DFT results

We ran PBEsol on Sn substituting for Al (site 2 of 4) in Ti7Cu3Al4 (P4mm) (25% Sn) and found that its density of states within about 0.4 eV of the Fermi level is 0.994 states/eV per atom. When Tl₃Au₃Ba (Pmmn) is calculated with r²SCAN, the density of states within about 0.4 eV of the Fermi level is 0.396 states/eV per atom. We ran MS0 on tantalum on the hafnium site (6-fold site) in Hf₃Ge₂ (P4/mbm) (dopant: Ta, 16.7%) and found that its density of states within about 0.4 eV of the Fermi level is 0.562 states/eV per atom. We ran r²SCAN on YSc2Hf3C3N3 (Cm) and found that its density of states within about 0.4 eV of the Fermi level is 0.102 states/eV per atom and its energy of mixing from YSc2Hf3N6 and YSc2Hf3C6 in the C2/m structure is -122.2 meV/atom. When the neutral bismuth vacancy (5-fold site) in Bi₃Hf₂Cu (P4̄m2) (cell size N_atoms = 24) is calculated with HSE06, the density of states within about 0.4 eV of the Fermi level is 0.405 states/eV per atom. When Pb substituting for Ga in BaZn3Ga4 (P4/mmm) (1 in 16) is calculated with r2SCAN+SOC, the density of states within about 0.4 eV of the Fermi level is 0.336 states/eV per atom. When MgZr2Ir3 (P4/mmm) is calculated with HSE06, the density of states within about 0.4 eV of the Fermi level is 0.377 states/eV per atom. We ran r2SCAN+SOC on La2BiS (R-3m) and found that its density of states within about 0.4 eV of the Fermi level is 0.454 states/eV per atom.